Zr₂BiO₂ [#139], (101) surface, 10.6 Å thick film by DFT (PBEsol) => work function 2.68 eV
Zr2TaSi2 [P4/mbm] by r²SCAN+SOC (remark: doubtful: it includes the strain energy of another functional's geometry) => energy of formation -0.89 eV/atom
La₃PAs₂ [#71], (001) surface, 12.9 Å thick film by r2SCAN meta-GGA => surface energy 1.18 J/m2
TiMo₄ [#166], scandium substituting for titanium, 1 in every 7 substituted by r²SCAN+SOC => density of states within about 0.4 eV of the Fermi level 0.587 states/eV per atom
Hf₄RuRh [#123] by r2SCAN meta-GGA => lattice constant a 3.242 Å, lattice constant c 10.49 Å, density 13.82 g/cm³, mean distance to the nearest neighbour 2.806 Å, mean distance from Rh to its 8 nearest neighbours 2.814 Å
La₂AuP₂O [#12] by DFT (PBEsol) => energy of formation -1.80 eV/atom
SrBiO₂Cl [#11], neutral oxygen vacancy (3-fold site), 30-atom host supercell by HSE06 hybrid DFT => mean outward shift of the defect site's first shell of neighbours -0.078 Å, largest shift of a host atom 0.219 Å
IrIn [C2/m], (100) surface, 17.4 Å film by MS-PBEl (remark: doubtful: the cells may differ in a second way, such as a distortion that only some of them made, so their differences needn't come from the stated change) => work function 4.45 eV